DFT results

We ran DFT (LDA) on a neutral N vacancy (site 5 of 6) in InGaN2 (P3m1) (36-atom cell, from the pure elements) and found that its formation energy is 2.01 eV. When a (110)-oriented cubic TiH₂ surface (13.9 Å slab) is calculated with WC (remark: doubtful: it includes the strain energy of another functional's geometry), the surface energy is 1.85 J/m2. When a (001)-oriented C3 Nb1 Ta2 surface (Immm, #71) (9.5 Å slab) is calculated with DFT-PBEsol, the work function is 4.22 eV. When C1 N1 Nb2 (Imm2, #44) is calculated with DFT-PBE, the density of states within about 0.2 eV of the Fermi level is 0.519 states/eV per atom and the mean Fermi velocity is 3.391 10⁵ m/s. When In1 S1 (P6̄m2, #187) is calculated with DFT (LDA) (remark: doubtful: it includes the strain energy of another functional's geometry), the formation energy is -0.63 eV/atom. Experimentally, In1 S1 (Pnnm) has a formation enthalpy of -138.1 kJ/mol (298.15 K). When a sheet of S1 Se1 Zr1 (C2/m, #12) (1 ML) is calculated with r2SCAN+D3(BJ), the mean distance to the nearest neighbour is 2.598 Å, the height between the outermost atoms is 3.190 Å, the lattice constant a is 3.738 Å and the lattice constant b is 6.462 Å. We ran DFT (LDA) on a (101̄0)-oriented hcp Hf surface (P6₃/mmc, #194) (21.9 Å slab) (remark: doubtful: it includes the strain energy of another functional's geometry) and found that its surface energy is 2.07 J/m2. When the point defect As_Se in In4 S2 Se1 Te1 (P3m1, #156) (sublattice concentration 1/4) is calculated with MACE-MPA-0 (machine-learned potential) (remark: doubtful: it includes the strain energy of another functional's geometry), the substitution energy is 1.62 eV.